Calculated properties

| Compound | Space group | Case | Method | Result | measured |
|---|---|---|---|---|---|
| rocksalt cerium monoxide | - | - | DFT (PBEsol) | unit-cell edge length a 4.914 Å; mass density 8.737 g cm⁻³; average nearest-neighbor distance 2.457 Å | a = 5.089 Å (rock salt, phase prepared at high pressure), density = 7.9 g/cm³ |
| monoclinic Al4CdO7 | No. 15 | +2.4% [100] uniaxial strain | rSCAN | volume per atom 12 Å^3/atom | - |
| monoclinic niobium pentoxide | No. 11 | - | PBE+D3(BJ) | hole effective mass (harmonic mean over directions) 3.944 mₑ | - |
| trigonal Bi2Mg2Ba | No. 164 | - | SevenNet-l3i5 (machine-learned potential) | formation energy per atom -0.6 eV per atom | - |
| tetragonal Mn3Cd2MgTe6 | No. 123 | at 3 gigapascals | DFT-LDA | average DOS within approximately ±0.4 eV of the Fermi level 0.457 states/eV per atom; spin polarisation of the electronic states near the Fermi level -21.55 %; largest local magnetic moment (spin contribution) 4.347 μB | - |
| Ru5Ni3 | Pmm2 | -3.6% biaxial strain in the (001) plane, other dimensions held | DFT (PBEsol) | average DOS within approximately ±0.2 eV of the Fermi level 1.076 states/eV per atom; total energy per atom referenced to zero strain 79.05 meV/atom; avg. in-plane stress (+ = tension) -30.98 GPa | - |
| orthorhombic Bi2Ga2Cd | No. 65 | - | r²SCAN+D3(BJ) | volume per atom 26 Å^3/atom | - |
| GeSi3O8 | Immm | - | HSE06@PBE | theoretical energy gap 5.6 eV | - |